epsilon-Ti2N (No. 136), (001) surface plane, 6.0 Å thin film; revPBE; DOS near E_F (about ±0.2 eV): 0.987 states/eV per atom
CoNiAl2, (110)-oriented film, with a thickness of about 8 Å; DFT (PBE); DOS near E_F (about ±0.2 eV): 0.623 states/eV per atom
BeZrB (No. 187), (11-20) surface plane, 8.5 Å thin film; r2SCAN meta-GGA; DOS near E_F (about ±0.2 eV): 0.435 states/eV per atom
Zr2S2SeTe (No. 6); DFT-LDA (remark: doubtful); DOS near E_F (about ±0.2 eV): 0.139 states/eV per atom
RuCoSi2 (No. 4), (100) surface plane, 13.8 Å thin film; DFT (PBE); DOS near E_F (about ±0.2 eV): 0.502 states/eV per atom; near-E_F spin polarization: -8.85 %; largest on-site spin moment: 0.660 μB
IrCoSi2, (001)-oriented film, ≈9 Å thick, Ir → Pd substitution at the outermost Ir sites; WC; DOS near E_F (about ±0.2 eV): 0.454 states/eV per atom
Na2CuO2 (No. 71), (010) surface plane, 6.8 Å thin film; RPBE; DOS near E_F (about ±0.2 eV): 0.707 states/eV per atom; largest on-site spin moment: 0.000 μB
AlCu (R-3m), (10-10) surface, 4.8 Å film; AM05; DOS near E_F (about ±0.2 eV): 0.370 states/eV per atom
In (I4/mmm); DFT-LDA; DOS near E_F (about ±0.2 eV): 0.435 states/eV per atom; average v_F: 15.11 10⁵ m/s
LiAg2Ga (No. 225), (110) surface plane, 8.8 Å thin film; DFT (PBE) (remark: doubtful); DOS near E_F (about ±0.2 eV): 0.249 states/eV per atom
TiMo2Si6 (No. 21), (001) surface plane, 19.5 Å thin film; DFT (PBE); DOS near E_F (about ±0.2 eV): 0.444 states/eV per atom
HfTa2Nb2C5 (Cm), (010) surface, 6.7 Å film; DFT (PBEsol); DOS near E_F (about ±0.2 eV): 0.301 states/eV per atom
ReCoB (No. 62), (100) surface plane, 8.3 Å thin film; DFT (PBEsol); DOS near E_F (about ±0.2 eV): 0.850 states/eV per atom
HfWC, (11-20)-oriented film, ≈8 Å thick, Hf → V substitution at the outermost Hf sites; DFT-LDA; DOS near E_F (about ±0.2 eV): 0.807 states/eV per atom; near-E_F spin polarization: -3.50 %; largest on-site spin moment: 0.346 μB
hcp Cs, (0001) surface plane, 8.8 Å thin film; DFT (PBE); DOS near E_F (about ±0.2 eV): 1.202 states/eV per atom
Fe (No. 225), (001) surface plane, 8.5 Å thin film; DFT (PBE) (remark: doubtful); DOS near E_F (about ±0.2 eV): 2.396 states/eV per atom
TiTaC2 (No. 166); DFT (PBE); DOS near E_F (about ±0.2 eV): 0.287 states/eV per atom
NiPdGe2 (No. 31), (100) surface plane, 7.0 Å thin film; DFT (PBEsol); DOS near E_F (about ±0.2 eV): 0.455 states/eV per atom
CaF2-type NiSi2, (111) surface plane, 12.4 Å thin film; vdW-DF-cx; DOS near E_F (about ±0.2 eV): 0.329 states/eV per atom
Ru2PtNi (P4mm), (110) surface, 5.7 Å film; WC; DOS near E_F (about ±0.2 eV): 1.265 states/eV per atom
Nb2CN (No. 156); DFT (PBE); DOS near E_F (about ±0.2 eV): 0.719 states/eV per atom
Y, (0001)-oriented film, ≈11 Å thick, Y → Hf substitution at the outermost Y sites; DFT (PBE); DOS near E_F (about ±0.2 eV): 2.147 states/eV per atom
Ni3Zn2Ga (No. 123), (110) surface plane, 5.9 Å thin film; DFT-LDA; DOS near E_F (about ±0.2 eV): 0.565 states/eV per atom
vacancy-ordered double perovskite Cs2WCl6, (111) surface plane, 18.3 Å thin film; r2SCAN meta-GGA (remark: doubtful: the average over energy may be far from the value at the Fermi level itself, and can even change the other way); DOS near E_F (about ±0.2 eV): 1.519 states/eV per atom
HfTiGe2 (No. 38), (010) surface plane, 3.8 Å thin film; DFT (PBEsol); DOS near E_F (about ±0.2 eV): 1.124 states/eV per atom
YRuBi (No. 216), (110) surface plane, 4.7 Å thin film; DFT (PBE); DOS near E_F (about ±0.2 eV): 0.914 states/eV per atom
TaNbS4 (No. 10), 2D slab, N = 2 layers; RPBE; DOS near E_F (about ±0.2 eV): 0.512 states/eV per atom
AuAg2 (No. 164), (10-11) surface plane, 12.0 Å thin film; revPBE; DOS near E_F (about ±0.2 eV): 0.302 states/eV per atom
γ-Ni, (001) surface plane, 5.2 Å thin film; DFT-LDA; DOS near E_F (about ±0.2 eV): 1.634 states/eV per atom; near-E_F spin polarization: -79.64 %; largest on-site spin moment: 0.758 μB
FeW3 (No. 225), (110) surface plane, 4.4 Å thin film; DFT (PBEsol); DOS near E_F (about ±0.2 eV): 1.182 states/eV per atom; near-E_F spin polarization: 26.81 %; largest on-site spin moment: 1.512 μB
MnFeTe2 (No. 164); DFT (PBEsol); DOS near E_F (about ±0.2 eV): 0.523 states/eV per atom; near-E_F spin polarization: 20.19 %; largest on-site spin moment: 3.429 μB; Voigt–Reuss–Hill shear modulus: 45.28 GPa; Young's modulus (Voigt–Reuss–Hill average): 113.7 GPa; elastic stiffness c11: 135.9 GPa
Pd2GeSi (Pmn21), (100) surface, 3.5 Å film; DFT (PBE); DOS near E_F (about ±0.2 eV): 0.416 states/eV per atom